| crystal | symmetry | case | functional | remark | activation energy for Os-vacancy-mediated diffusion at equilibrium under Os-rich conditions, referenced to the most stable site [eV] | activation energy for Al-vacancy-mediated diffusion at equilibrium under Os-rich conditions, referenced to the most stable site [eV] | activation energy for Os-vacancy-mediated diffusion at equilibrium under Al-rich conditions, referenced to the most stable site [eV] | activation energy for Al-vacancy-mediated diffusion at equilibrium under Al-rich conditions, referenced to the most stable site [eV] |
|---|---|---|---|---|---|---|---|---|
| OsAl intermetallic | Pm3̄m, no. 221 | Zr dissolved, Δμi ≤ 0 and vacancy E_f ≥ 0 as the only bounds on the rich limits, no limits from other compounds | PBEsol on r2SCAN geometries | the same calculation in r2SCAN missed its lab check; this route is in doubt | 5.33 | 6.10 | 3.63 | 7.22 |